DFT results

Li2V6O13 (space group C2/m), double counting: fixed, bands: r2scan, kelvin: 600 by r²SCAN+DMFT at 600 K with a fixed double counting, paramagnetic → paramagnet's gap by DMFT 0.0 eV, paramagnet's largest lasting local moment along one axis by DMFT 1.22 μB, largest instantaneous local moment along one axis by DMFT 1.77 μB
LaRu4P12 (space group Im-3) by r²SCAN+DMFT at 600 K with a fixed double counting, paramagnetic → paramagnet's gap by DMFT 0.0 eV, mass enhancement by DMFT 1.02, instantaneous local moment by DMFT 1.35 μB [experimental value: band gap 0 eV (filled skutterudite, a metal, no gap)]
Rh2NiSr2 (space group Cmce), double counting: fixed, bands: pbesol, kelvin: 600 by PBEsol+DMFT at 600 K with a fixed double counting, paramagnetic → paramagnet's gap by DMFT 0.0 eV, mass enhancement by DMFT 1.54, electronic heat capacity coefficient γ by DMFT, per formula unit 25.3 mJ/(mol K²), paramagnet's largest lasting local moment along one axis by DMFT 0.27 μB, largest instantaneous local moment along one axis by DMFT 1.08 μB
FeTa (space group R-3m) by r²SCAN+DMFT at 600 K with a fixed double counting, paramagnetic → paramagnet's gap by DMFT 0.0 eV, largest instantaneous local moment along one axis by DMFT 1.92 μB, lasting local moment by DMFT 0.72 μB
V2GaN (space group P63/mmc) by r²SCAN+DMFT at 600 K with a fixed double counting, paramagnetic → paramagnet's gap by DMFT 0.0 eV, mass enhancement by DMFT 1.32
hexagonal ditungsten trinitride, double counting: following, bands: r2scan, kelvin: 600 by r²SCAN+DMFT at 600 K, paramagnetic → paramagnet's gap by DMFT 0.0 eV, mass enhancement by DMFT 1.03, electronic heat capacity coefficient γ by DMFT, per formula unit 4.4 mJ/(mol K²), lasting local moment by DMFT 0.00 μB, instantaneous local moment by DMFT 1.611 μB
Pt3Cr3Ti2 (space group Pmmm), j: 0.57, double counting: fixed, bands: r2scan, kelvin: 600 by r²SCAN+DMFT at 600 K with J = 0.57 eV and a fixed double counting, paramagnetic → paramagnet's gap by DMFT 0.0 eV, paramagnet's largest lasting local moment along one axis by DMFT 1.14 μB, largest instantaneous local moment along one axis by DMFT 2.267 μB
L10 PdMn by r²SCAN+DMFT at 600 K with a fixed double counting, paramagnetic → paramagnet's gap by DMFT 0.0 eV, largest instantaneous local moment along one axis by DMFT 3.99 μB, paramagnet's largest lasting local moment along one axis by DMFT 3.90 μB
AlZn3Ti4 (space group Pmmm) by PBEsol+DMFT at 600 K with a fixed double counting, paramagnetic → paramagnet's gap by DMFT 0.0 eV, mass enhancement by DMFT 1.49, electronic heat capacity coefficient γ by DMFT, per formula unit 28.0 mJ/(mol K²), largest instantaneous local moment along one axis by DMFT 1.77 μB, paramagnet's largest lasting local moment along one axis by DMFT 0.48 μB
NiCoS4 (space group P21/c) by PBEsol+DMFT at 600 K with a fixed double counting, paramagnetic → paramagnet's gap by DMFT 0.0 eV, mass enhancement by DMFT 2.17, electronic heat capacity coefficient γ by DMFT, per formula unit 25.9 mJ/(mol K²), largest instantaneous local moment along one axis by DMFT 1.49 μB, paramagnet's largest lasting local moment along one axis by DMFT 0.65 μB
CoTiSi (space group Pnma), double counting: fixed, bands: pbesol, kelvin: 600 by PBEsol+DMFT at 600 K with a fixed double counting, paramagnetic → paramagnet's gap by DMFT 0.0 eV, mass enhancement by DMFT 1.30, electronic heat capacity coefficient γ by DMFT, per formula unit 8.6 mJ/(mol K²), paramagnet's largest lasting local moment along one axis by DMFT 0.20 μB, largest instantaneous local moment along one axis by DMFT 1.62 μB
TaHf4ScGe4 (space group P4/m) by r²SCAN+DMFT at 600 K with a fixed double counting, paramagnetic → paramagnet's gap by DMFT 0.0 eV, mass enhancement by DMFT 1.01, electronic heat capacity coefficient γ by DMFT, per formula unit 17.9 mJ/(mol K²), largest instantaneous local moment along one axis by DMFT 1.66 μB, paramagnet's largest lasting local moment along one axis by DMFT 0.07 μB
B27 iron monoboride, double counting: fixed, bands: r2scan, kelvin: 600 by r²SCAN+DMFT at 600 K with a fixed double counting, paramagnetic → paramagnet's gap by DMFT 0.0 eV, lasting local moment by DMFT 0.79 μB, instantaneous local moment by DMFT 1.86 μB [experimental value: FeB (Pnma): band gap 0 eV (a metal, no gap)]
ordered Hf0.75Ti0.25C (space group R-3m), double counting: fixed, bands: r2scan, kelvin: 600 by r²SCAN+DMFT at 600 K with a fixed double counting, paramagnetic → paramagnet's gap by DMFT 0.0 eV, mass enhancement by DMFT 1.01
Fe6LiGe4 (space group R-3m), u: 5.6, double counting: fixed, bands: pbesol, kelvin: 600 by PBEsol+DMFT at 600 K with U = 5.6 eV and a fixed double counting, paramagnetic → paramagnet's gap by DMFT 0.0 eV, mass enhancement by DMFT 3.25, electronic heat capacity coefficient γ by DMFT, per formula unit 210.6 mJ/(mol K²), paramagnet's largest lasting local moment along one axis by DMFT 1.41 μB, largest instantaneous local moment along one axis by DMFT 2.14 μB
Pt5Te4 (space group P21/c) by PBEsol+DMFT at 600 K with a fixed double counting, paramagnetic → paramagnet's gap by DMFT 0.0 eV, mass enhancement by DMFT 1.04, electronic heat capacity coefficient γ by DMFT, per formula unit 6.0 mJ/(mol K²), instantaneous local moment by DMFT 0.904 μB, lasting local moment by DMFT 0.00 μB